| Crystal | Symmetry | Method | Elastic tensor component C33 [GPa] | Elastic tensor component C44 [GPa] | Elastic tensor component C66 [GPa] |
|---|---|---|---|---|---|
| NaCl-type lanthanum monosulfide | - | r2SCAN+rVV10 | 212 | 23.4 | 23.4 |
| NbRh3 | Pm-3m | GGA-PBE | 401 | 182 | 182 |